Computed values

crystal, system, theory, remark, result
amorphous Ga-Zn oxide (Ga:Zn = 5:1), "O atom (bonded to 3 Ga; 3.21 Å from the defect) at an O vacancy with one H 2.2 Å away (charge -1; as H on metal; the missing O was bonded to 2 Ga and 1 Zn; the metals nearest to the vacant site are Ga at 1.4 Å, Ga at 1.6 Å, Zn at 2.4 Å, Ga at 2.7 Å and Zn at 3.1 Å)", r2SCAN, such values missed their lab check; a learned potential made the glass; metals trap two of the electrons, ¹⁷O C_Q 5.09 MHz; EFG tensor asymmetry 0.38
amorphous indium gallium zinc oxide with an atomic ratio of In:Ga:Zn = 1:4:1, "O atom (bonded to 3 Ga; to 2 Ga without the defect; 3.00 Å from the defect) at interstitial H (charge +1; as a hydroxyl; nearest metals Zn at 2.5 Å, Ga at 2.6 Å, In at 2.6 Å, Ga at 2.8 Å and Ga at 2.8 Å)", LAK on r²SCAN geometries, such values missed their lab check; a learned potential made the glass; includes a lasting rearrangement of the glass, ¹⁷O C_Q 6.19 MHz
non-crystalline Ga-Zn oxide of metal composition Ga:Zn = 1:5, "O atom (bonded to 4 Zn; 3.01 Å from the defect) at interstitial H (charge -1; as H on metal; nearest metals Zn at 1.6 Å, Zn at 1.7 Å, Zn at 2.5 Å, Zn at 3.0 Å and Ga at 3.0 Å)", r2SCAN, such values missed their lab check; a learned potential made the glass; usually not the lowest form at this charge; includes a lasting rearrangement of the glass, ¹⁷O C_Q 2.36 MHz; EFG tensor asymmetry 0.73
non-crystalline In-Ga oxide of metal composition In:Ga = 1:5, "O atom (bonded to 1 In and 2 Ga; 2.75 Å from the defect) at interstitial H (charge -1; as a hydroxyl; nearest metals Ga at 2.6 Å, Ga at 2.7 Å, Ga at 2.8 Å, Ga at 2.9 Å and Ga at 3.0 Å)", HSE06 on r²SCAN geometries, "such values missed their lab check; a learned potential made the glass; metals trap two of the electrons, and in HSE06 such forms are almost never as stable as charge +1; includes a lasting rearrangement of the glass", ¹⁷O C_Q 6.29 MHz
non-crystalline In-Zn oxide of metal composition In:Zn = 2:1, "O atom (bonded to 4 Zn; 2.91 Å from the defect) at interstitial H (charge -1; as H on metal; nearest metals In at 1.8 Å, Zn at 2.2 Å, Zn at 2.5 Å, In at 2.7 Å and In at 3.0 Å)", LAK on r²SCAN geometries, such values missed their lab check; a learned potential made the glass; usually not the lowest form at this charge; includes a lasting rearrangement of the glass, ¹⁷O C_Q -1.60 MHz
amorphous In-Ga oxide (In:Ga = 2:1), "O atom (bonded to 3 In at 2.04 to 2.10 Å), defect-free, quenched sample 8", r²SCAN with semicore states, such values missed their lab check; a learned potential made the glass, ¹⁷O C_Q 4.42 MHz
non-crystalline Ga-Zn oxide of metal composition Ga:Zn = 1:1, "O atom (bonded to 2 Ga and 2 Zn; 2.88 Å from the defect) at an O vacancy (charge 0; the missing O was bonded to 2 Ga and 1 Zn; nearest metals Ga at 1.5 Å, Ga at 1.7 Å, Zn at 2.5 Å, Ga at 3.5 Å and Ga at 3.8 Å)", HSE06 on r²SCAN geometries, such values missed their lab check; a learned potential made the glass, ¹⁷O C_Q 2.77 MHz
amorphous In-Ga-Zn oxide (In:Ga:Zn = 3:1:2), "O atom (bonded to 3 In and 1 Ga; 2.97 Å from the defect) at an O vacancy with one H 4.4 Å away (charge -1; as H on metal; the missing O was bonded to 3 In; the metals nearest to the vacant site are In at 1.5 Å, In at 2.2 Å, Ga at 2.5 Å, In at 2.7 Å and In at 3.5 Å)", LAK on r²SCAN geometries, "such values missed their lab check; a learned potential made the glass; it may ionize in a larger cell; metals trap two of the electrons, and in HSE06 such forms are almost never as stable as charge +1; includes a lasting rearrangement of the glass", ¹⁷O C_Q 2.51 MHz
amorphous In-Ga oxide (In:Ga = 1:1), "O atom (bonded to 2 In and 1 Ga; 2.94 Å from the defect) at interstitial H (charge -1; as a hydroxyl; nearest metals Ga at 2.3 Å, Ga at 2.5 Å, In at 2.6 Å, Ga at 2.6 Å and In at 2.9 Å)", LAK on r²SCAN geometries, "such values missed their lab check; a learned potential made the glass; metals trap two of the electrons, and in HSE06 such forms are almost never as stable as charge +1; includes a lasting rearrangement of the glass", ¹⁷O C_Q 5.48 MHz
amorphous In-Ga oxide (In:Ga = 1:2), "O atom (bonded to 2 In and 1 Ga; 3.93 Å from the defect) at interstitial H (charge +1; as a hydroxyl; nearest metals Ga at 2.4 Å, In at 2.6 Å, Ga at 3.1 Å, Ga at 3.2 Å and In at 3.2 Å)", r2SCAN, such values missed their lab check; a learned potential made the glass; includes a lasting rearrangement of the glass, ¹⁷O C_Q 6.77 MHz; EFG tensor asymmetry 0.11
amorphous indium gallium zinc oxide with an atomic ratio of In:Ga:Zn = 3:2:1, "O atom (bonded to 2 In and 1 Ga; 2.81 Å from the defect) at an O vacancy holding one H (charge -1; as H on metal; the missing O was bonded to 1 In and 2 Ga; nearest metals Ga at 1.8 Å, In at 2.4 Å, Ga at 2.8 Å, In at 3.4 Å and Ga at 3.5 Å)", LAK on r²SCAN geometries, "such values missed their lab check; a learned potential made the glass; it may ionize in a larger cell; metals trap two of the electrons, and in HSE06 such forms are almost never as stable as charge +1", ¹⁷O C_Q 4.15 MHz
amorphous In-Ga-Zn oxide (In:Ga:Zn = 1:2:1), "O atom (bonded to 1 In and 2 Ga; 3.32 Å from the defect) at an O vacancy (charge +2; the missing O was bonded to 1 In, 2 Ga and 1 Zn; nearest metals In at 2.2 Å, Ga at 2.3 Å, Ga at 2.3 Å, Zn at 2.4 Å and Ga at 3.2 Å)", LAK on r²SCAN geometries, "such values missed their lab check; a learned potential made the glass; includes a lasting rearrangement of the glass; the sign means little, as η is near 1", ¹⁷O C_Q 3.56 MHz
amorphous In-Zn oxide (In:Zn = 1:3), "O atom (bonded to 1 In and 3 Zn; 3.37 Å from the defect) at an O vacancy (charge 0; the missing O was bonded to 4 Zn; nearest metals Zn at 1.6 Å, Zn at 1.8 Å, Zn at 1.9 Å, Zn at 2.1 Å and Zn at 3.5 Å)", LAK on r²SCAN geometries, such values missed their lab check; a learned potential made the glass, ¹⁷O C_Q 1.93 MHz
non-crystalline In-Zn oxide of metal composition In:Zn = 5:1, "O atom (bonded to 3 In and 1 Zn at 1.94 to 2.52 Å), defect-free, quenched sample 6", LAK on r²SCAN geometries, such values missed their lab check; a learned potential made the glass, ¹⁷O C_Q 1.74 MHz
amorphous In-Ga-Zn oxide (In:Ga:Zn = 2:1:2), "O atom (bonded to 1 In, 1 Ga and 2 Zn; 2.83 Å from the defect) at an O vacancy holding one H (charge -1; as H on metal; the missing O was bonded to 1 In, 1 Ga and 1 Zn; nearest metals Ga at 1.5 Å, Zn at 1.9 Å, In at 2.0 Å, Zn at 3.4 Å and Zn at 3.7 Å)", r2SCAN, "such values missed their lab check; a learned potential made the glass; it may ionize in a larger cell; metals trap two of the electrons, and in HSE06 such forms are almost never as stable as charge +1", ¹⁷O C_Q 1.72 MHz; EFG tensor asymmetry 0.83
amorphous-phase In2O3, "O atom (bonded to 3 In; 3.37 Å from the defect) at an O vacancy holding one H (charge +1; as H on metal; the missing O was bonded to 4 In; nearest metals In at 2.0 Å, In at 2.4 Å, In at 2.5 Å, In at 2.6 Å and In at 3.4 Å)", LAK on r²SCAN geometries, such values missed their lab check; a learned potential made the glass, ¹⁷O C_Q 3.74 MHz